Calculated properties

Crystal, Space group, Functional, Surface energy [J m-2]
ordered In0.75Ga0.25N(100) surface, "Pmn2_1, #31", r2SCAN, 1.59